Calculated properties

| formula | method | remark | distance from the Nb atom to its nearest neighbour, H (charge 0) [Å] | Bader charge of the Nb atom (charge 0) [e] | distance from the H atom to its nearest neighbour, Nb (charge 0) [Å] | Bader charge of the H atom (charge 0) [e] | distance from the Nb atom to its nearest neighbour, Te (charge -1) [Å] | Bader charge of the Nb atom (charge -1) [e] |
|---|---|---|---|---|---|---|---|---|
| substitutional Nb on the Mo site with an adjacent H adatom in freestanding single-layer 2H-MoTe2 | HSE06 | the same atoms are lower as another defect; such sites, shapes and spins missed their lab check | 1.83 | 1.18 | 1.83 | -0.24 | 2.73 | 1.18 |